{"compound": "ScGaN2", "space_group": "Pna21", "method": "r2SCAN with independent particles and HSE06's gap, where absorption reaches 1 per μm", "photon energy at which absorption reaches 1 per μm [eV]": 4.69}
{"compound": "KCrV2O7", "space_group": "P2/c", "method": "r2SCAN+U", "formation energy [eV/atom]": -2.39}
{"compound": "SrMg5Sn2", "space_group": "Immm", "system": "(010) surface", "method": "r²SCAN", "work function [eV]": 3.14}
{"compound": "Fe7Co", "space_group": "Im-3m", "method": "r2SCAN+DMFT at 600 K with a fixed double counting", "daylight transmittance of a metal's 10 nm film by DMFT [%]": 17, "paramagnet's gap in DMFT's optics [eV]": 0.0, "weight of the conductivity under 0.5 eV by DMFT, as a share of the bands' [%]": 62, "absorption coefficient at 5000 nm by DMFT [per μm]": 39.8, "reflectance at 5000 nm by DMFT [%]": 89, "solar absorptance of a flat surface by DMFT [%]": 28.2}
{"compound": "Y2O2(O2)", "space_group": "P-3m1", "system": "temperature: 600, bands: hse06, doping: 21", "method": "Boltzmann transport with scattering in proportion to the density of states (r2SCAN's bands fitted to HSE06's, with spin-orbit coupling)", "Seebeck coefficient with 10²¹ electrons per cm³ at 600 K, with scattering in proportion to the density of states [μV/K]": -29, "Seebeck coefficient with 10²¹ holes per cm³ at 600 K, with scattering in proportion to the density of states [μV/K]": 238.3}
{"compound": "MnIn2F6", "space_group": "P-1", "method": "r2SCAN+U", "density [g/cm³]": 5.31, "energy above competing phases [meV/atom]": 4}
{"compound": "In2Zr3Te6", "space_group": "C2/m", "system": "temperature: 300, mass of: In, mass: 12.0", "method": "Boltzmann equation in r2SCAN, with In's mass set to 12", "remark": "without scattering by electrons; metallic, and in good metals electrons carry most of the heat; the lattice part leaves out scattering by electrons, so may be too high", "mean lattice thermal conductivity at 300 K by the Boltzmann equation in r2SCAN, with one element's mass changed [W/(m K)]": 0.95, "lattice thermal conductivity in its best direction at 300 K by the Boltzmann equation in r2SCAN, with one element's mass changed [W/(m K)]": 1.22, "lattice thermal conductivity in its worst direction at 300 K by the Boltzmann equation in r2SCAN, with one element's mass changed [W/(m K)]": 0.52, "ratio of the best direction's lattice thermal conductivity to the worst's at 300 K by the Boltzmann equation in r2SCAN, with one element's mass changed": 2.37, "mean lattice thermal conductivity with one isotope of each element at 300 K by the Boltzmann equation in r2SCAN, with one element's mass changed [W/(m K)]": 0.95, "lattice thermal conductivity along a at 300 K by the Boltzmann equation in r2SCAN, with one element's mass changed [W/(m K)]": 1.22}
{"compound": "Zr5Ge4", "space_group": "P41212", "method": "r²SCAN", "density [g/cm³]": 7.13, "energy above competing phases [meV/atom]": -36, "cohesive energy [eV/atom]": 5.81, "states at Fermi level [per eV per atom]": 0.57}
{"compound": "Ti4Rh3", "space_group": "I4/mmm", "method": "r2SCAN-L", "magnetisation [T]": 0.00, "size of the spin polarisation at Fermi level [%]": 0.00}
{"compound": "layered lithium niobite", "method": "r2SCANh", "computed least direct gap [eV]": 2.40, "computed band gap with spin-orbit coupling [eV]": 2.34, "density [g/cm³]": 5.80, "energy above competing phases [meV/atom]": -122}
{"compound": "(11-20) Bi3In3Se8 surface", "space_group": "R-3m", "method": "r2SCAN+rVV10", "work function [eV]": 4.46}
{"compound": "Tm6Ni2Pb", "space_group": "Immm", "system": "wavelength: 430, thickness: 10", "method": "r²SCAN", "mean absorption of a small sphere in water from 400 to 700 nm [μm² per μm³]": 16.6, "mean absorption of a small sphere in water from 700 to 1350 nm [μm² per μm³]": 5.5, "mean ε2 of the transitions between bands from 800 to 2500 nm": 37.5}
{"compound": "Ti4InAlN2", "space_group": "P-3m1", "method": "Boltzmann equation in r2SCAN", "remark": "without scattering by electrons; metallic, and in good metals electrons carry most of the heat; the lattice part leaves out scattering by electrons, so may be too high", "ratio of the lattice thermal conductivity in r2SCAN at 300 K in the best direction to that in the worst": 4.75, "lattice thermal conductivity in r2SCAN at 300 K in the worst direction [W/(m K)]": 5.78, "mean lattice thermal conductivity at 300 K by the Boltzmann equation in r2SCAN [W/(m K)]": 20.22}
{"compound": "Ca2Mg2As2O", "space_group": "C2/m", "method": "r²SCAN", "magnetic moment [μB/atom]": 0.00}
{"compound": "ZrTi2SnN", "space_group": "Cmcm", "method": "r²SCAN", "formation energy [eV/atom]": -1.07}
{"compound": "Cd2Sn2Bi3P", "space_group": "C2", "method": "r2SCAN+rVV10", "shear modulus [GPa]": 16, "Young's modulus [GPa]": 43}